Simulation summary

Q: What does revPBE give for PVC2 in P63mc?
A: The density of states within about 0.2 eV of the Fermi level is 0.653 states/eV per atom.

Q: What does DFT-PBEsol give for HfZr₂MoC₂N₂ in Cm (+1.5% biaxial strain in the (001) plane)?
A: The density of states within about 0.2 eV of the Fermi level is 0.525 states/eV per atom, the energy relative to the unstrained cell is 5.986 meV/atom and the mean in-plane stress, positive in tension is 5.383 GPa.

Q: What does PW91 give for Be₄PdZn in F4̄3m?
A: The density of states within about 0.2 eV of the Fermi level is 0.171 states/eV per atom.

Task: estimate the DFT-PBE result for rock-salt TiN in Fm-3m (+1.5% uniaxial strain along [110], other dimensions held).
Answer: density of states within about 0.2 eV of the Fermi level 0.435 states/eV per atom, mean Fermi velocity 6.866 10⁵ m/s, energy relative to the unstrained cell 2.977 meV/atom and uniaxial stress, positive in tension 7.508 GPa